Simulation summary

an extra C atom in amorphous W2N, in one cell, at the highest saddle of the easiest endless path, with nearby atoms W 1.97, W 2.05, W 2.13, W 2.13, W 2.13 Å away by DFT-r2SCAN (remark: a learned potential made the glass) -> partial charge on carbon from Bader analysis -1.43 e, approximate partial atomic volume of carbon 8.1 Å3, largest displacement of any host atom (here W) 0.43 Å